Simulation summary

formula; symmetry; system; functional; work function [eV]
Sr3Au2Ge2; -; (001) thin film, ~14 Å thick, indexed on the ordered crystal's axes, outermost Sr replaced by Ba; PBEsol; 2.51
Mg2HfPt3; P-3m1; (10-10) surface, 7.9 Å film; mBEEF; 3.99